First-principles data

compound & case & theory & remark & result \\
\hline
bare cubic-phase TaN(100) with a distortion & reaction RuCpEt(CO)2 → C9H9O2Ru* + H* (by C-H scission, with the H going to the surface's N; RuCpEt(CO)2 = dicarbonyl(cyclopentadienyl)(ethyl)ruthenium), 1.54 nm² cell & r2SCAN+rVV10 & not checked against measurements; a structure isn't fully relaxed; the ideal slab's distortion is peculiar to this cell & reaction energy (from the separated reactants to the adsorbed products, with the surface annealed) -2.42 eV \\
OH-terminated amorphous SiO$_2$ (4.1 OH nm⁻²) & reaction O-H* + Y(MeCp)3 → O-Y(MeCp)2* + MeCpH (Y(MeCp)3 = tris(methylcyclopentadienyl)yttrium), 1.45 nm² cell & ωB97M-V//r2SCAN+rVV10 & not checked against measurements; one patch of a glass that a learned potential made; the slab has a lower form & reaction energy (from the separated reactants to the adsorbed products) -1.76 eV; reaction energy (from the separated reactants to the separated products) -0.79 eV; reaction energy (from the separated reactants to the separated products, with the surface annealed) -1.37 eV; desorption energy of the gaseous product 0.96 eV \\
amorphous MoO3 with 4.1 OH per nm² (a model of molybdenum's native oxide) & reaction [C5H4N]H* + MoCl5 → [C5H4N]MoCl4* + HCl at a full inhibitor layer of pyridine (bound by pyridine → C5H4N* + H*; 2.0 per nm²), less one molecule per cell,, 1.46 nm² cell & optB88-vdW//r2SCAN+rVV10 & not checked against measurements; one patch of a glass that a learned potential made & reaction energy (from the separated reactants to the adsorbed products) -0.07 eV; reaction energy (from the separated reactants to the separated products) 0.59 eV \\
TiN(100) (clean surface) & reaction Hf(MeCp)2Me2 → Hf(MeCp)2Me* + Me* (Hf(MeCp)2Me2 = dimethylbis(methylcyclopentadienyl)hafnium), 1.78 nm² cell & r2SCAN+rVV10 & not checked against measurements & reaction energy (from the separated reactants to the adsorbed products, with the surface annealed) -0.90 eV \\
a-Si$_3$N$_4$ slab terminated by NH$_2$ (4.3 nm⁻²) and NH (4.3 nm⁻²) & reaction Ru(tmm)(CO)3 → Ru(tmm)(CO)2* + CO (Ru(tmm)(CO)3 = tricarbonyl(trimethylenemethane)ruthenium) at a full inhibitor layer of pinacolborane (bound by HBpin + H* → BC6H12O2* + H2; 1.7 per nm²), less one molecule per cell,, 1.16 nm² cell & ωB97M-V//r2SCAN+rVV10 & not checked against measurements; its edge-sharing tetrahedra may be unusually reactive; one patch of a glass that a learned potential made; the slab has a lower form & reaction energy (from the separated reactants to the adsorbed products) -0.29 eV; reaction energy (from the separated reactants to the separated products) 0.06 eV \\
bare Cu(110) & reaction [C6H6N]* + HfCl4 → Cl* + [C6H6N]HfCl3* at a full inhibitor layer of aniline (bound by aniline → C6H6N* + ½ H2; 3.7 per nm²), 1.08 nm² cell & r2SCAN+rVV10 & not checked against measurements & reaction energy (from the separated reactants to the adsorbed products) -0.38 eV \\
Si$_{0.5}$Ge$_{0.5}$(100)-(2×1) with the dangling bond of each dimer atom saturated by one Cl & reaction Cl* + PH2(tBu) → H* + PH(tBu)Cl (PH2(tBu) = (tert-butyl)phosphine), 1.22 nm² cell & r2SCAN+rVV10 & not checked against measurements; one random arrangement of the alloy & reaction energy (from the separated reactants to the adsorbed products) 0.01 eV; reaction energy (from the separated reactants to the separated products) 0.43 eV; desorption energy of the gaseous product 0.42 eV \\
Si(100)-2×1 fully covered by H–Si–Si–OH dimers with the same orientation along the row & reaction O-H* + HfCp(NMe2)3 → O-Hf(NMe2)3* + CpH (HfCp(NMe2)3 = (cyclopentadienyl)tris(dimethylamido)hafnium), 1.18 nm² cell & rev-vdW-DF2//r2SCAN+rVV10 & not checked against measurements & reaction energy (from the separated reactants to the adsorbed products) -0.60 eV; reaction energy (from the separated reactants to the separated products) -0.68 eV; reaction energy (from the separated reactants to the separated products, with the surface annealed) -0.77 eV; desorption energy of the gaseous product -0.08 eV \\
W(110) (clean surface) & reaction [C8H20NSi]* + HfCl4 → Cl* + [C8H20NSi]HfCl3* at a full inhibitor layer of (tert-butyl)(dimethylamino)dimethylsilane (bound by SiMe2(tBu)(NMe2) → SiC8H20N* + ½ H2; 2.0 per nm²), 1.48 nm² cell & rev-vdW-DF2//r2SCAN+rVV10 & not checked against measurements & reaction energy (from the separated reactants to the adsorbed products) 0.55 eV \\
bare (010) surface plane of NiSi (Pnma indexing, shortest cell edge along b) & reaction MoO2Cl2 → MoOCl2* + O* at a full inhibitor layer of butanethiol (bound by BuSH → C4H9S* + H*; 4.4 per nm²), 1.13 nm² cell & rev-vdW-DF2//r2SCAN+rVV10 & not checked against measurements; other bonds change too; the slab has a lower form & reaction energy (from the separated reactants to the adsorbed products) -0.90 eV \\
Mo(110) (clean surface) & reaction HfCp2Me2 → C12H15Hf* + H* (by C-H scission; HfCp2Me2 = bis(cyclopentadienyl)dimethylhafnium), 1.12 nm² cell & RPBE//r2SCAN+rVV10 & not checked against measurements; other bonds change too & reaction energy (from the separated reactants to the adsorbed products) -0.68 eV \\
Ru(0001) (clean surface) & reaction Ru(EtCp)2 → C14H17Ru* + H* (by C-H scission; Ru(EtCp)2 = bis(ethylcyclopentadienyl)ruthenium) at a full inhibitor layer of butyl(dimethylamino)dimethylsilane (bound by SiMe2(nBu)(NMe2) → SiC8H20N* + ½ H2; 1.9 per nm²), 1.57 nm² cell & optB88-vdW//r2SCAN+rVV10 & not checked against measurements; the inhibitors move aside, over an unknown barrier & reaction energy (from the separated reactants to the adsorbed products) -0.31 eV \\
OH-terminated amorphous HfO$_2$ (6.7 OH nm⁻²) & reaction CoCp(CO)2 → Co(C5H5)(CO)* + CO (CoCp(CO)2 = dicarbonyl(cyclopentadienyl)cobalt), 1.19 nm² cell & HSE06-D3(BJ)//r2SCAN+rVV10 & not checked against measurements; one patch of a glass that a learned potential made; other bonds change too & reaction energy (from the separated reactants to the adsorbed products) -0.08 eV; reaction energy (from the separated reactants to the separated products) 0.19 eV; desorption energy of the gaseous product 0.27 eV \\
amorphous WO3 with 4.1 OH per nm² (a model of tungsten's native oxide), carrying the product of O-H* + Ru(tmm)(CO)3 → O-Ru(CO)3(tmm·H)* & reaction Ru(CO)3(tmm·H)* + H2 → RuH(CO)3* + tmm·H2, 1.46 nm² cell & optB88-vdW//r2SCAN+rVV10 & not checked against measurements; one patch of a glass that a learned potential made & reaction energy (from the separated reactants to the adsorbed products) -0.55 eV; reaction energy (from the separated reactants to the separated products) -0.04 eV; desorption energy of the gaseous product 0.51 eV \\
wurtzite CoO(0001) with 5.7 bridging OH per nm² (a model of cobalt's native oxide) & reaction O-[C6H11]* + MoO2Cl2 → O-MoOCl2(O[C6H11])* at a full inhibitor layer of 3-hexyne (bound by hexyne + H* → C6H11*; 2.8 per nm²), 1.40 nm² cell & rev-vdW-DF2//r2SCAN+rVV10 & not checked against measurements; this method nearly closes the oxide's gap & reaction energy (from the separated reactants to the adsorbed products) -0.12 eV \\
amorphous-like RuO$_2$ layer on Ru(0001) with 3.8 surface OH per nm² (modelling Ru's native oxide) & reaction HfCp(OMe)3 → Hf(OMe)3* + C5H5* (HfCp(OMe)3 = (cyclopentadienyl)trimethoxohafnium), 1.57 nm² cell & rev-vdW-DF2//r2SCAN+rVV10 & not checked against measurements; its electronic state is in doubt; one patch of a glass that a learned potential made & reaction energy (from the separated reactants to the adsorbed products, with the surface annealed) -1.96 eV \\